| compound | symmetry | theory | remark | result |
|---|---|---|---|---|
| C6NbTa2V3 | P4mm, No. 99 | HSE06 | - | average volume per atom 10.0 Å^3/atom |
| SrPbF6 | R-3 | r²SCAN | doubtful | direction-averaged hole mass mh (harmonic mean) 3.552 m_0 |